First-principles data

| formula | space group | case | method | result |
|---|---|---|---|---|
| keatite (silica) | - | Zn on the Si site (site 1 of 2), 1 in every 12 substituted | SevenNet-l3i5+D3(BJ) (machine-learned potential) | substitution energy 8.8 eV |
| Nb₂W₂S₇Se | #1 | I on the S site (site 6 of 7), 1 in every 28 substituted | rVV10 | near-Fermi-level density of states (DOS, window half-width ≈ 0.4 eV) 0.481 states/eV per atom |